Calculated properties

r²SCAN run on Cs2Zr(IO3)6 (space group R-3) finished: phonon cut-off frequency ν_max = 871 cm-1, centroid of the phonon DOS = 321 cm-1, first-moment Debye temperature = 615 K, largest phonon band gap = 219 cm-1, zero-point energy = 59.6 meV/atom, isochoric specific heat capacity (298 K) = 0.377 J/g·K